We ran HSE on a (11-20)-oriented surface of Co1 Ni1 Pt2 in R-3m (12.0 Å thick film) and found that its net magnetic moment is 0.93 μB per atom. We ran r²SCAN on a (100)-oriented surface of Si1 Te4 Tl2 Zn1 in I-42m (12.5 Å thick film) and found that its surface energy is 0.19 J/m².